Simulation summary

1. beta-SiC, Fe at the Si position (Fe(Si)), defect conc. 1E20/cm3, q = -1, 5 unpaired e⁻, excl. free-carrier scattering: HSE06 (partly with r²SCAN force constants) + T-matrix and Boltzmann transport (remark: the same calculation in r2SCAN missed its lab check on dopants that give free carriers; the defect's scattering is probably a little low; leaves out scattering by the defect's spin or reorientation; may not be converged in the phonon mesh) lattice thermal conductivity (T = 300 K, boundary mean free path Λb = 20 nm) 31.1 W/(m K), lattice thermal conductivity (T = 300 K, boundary mean free path Λb = 100 nm) 69.8 W/(m K), lattice thermal conductivity (T = 300 K, boundary mean free path Λb = 1000 nm) 127 W/(m K)